Task: estimate the PBE result for the oxygen-bridged dimer of Cl-terminated Si (left) and H-terminated Si(O) (right), subjected to +1.2% strain.
Answer: destabilisation due to strain and steric congestion 0.71 eV per dimer